Simulation summary

When La2MoWN6 (Pm) is calculated with SevenNet-l3i5 (machine-learned potential) (remark: doubtful: the cell and its end members may not have kept one structure), the mixing energy relative to LaWN3 and LaMoN3 in the Pmc21 structure is -17.93 meV per atom.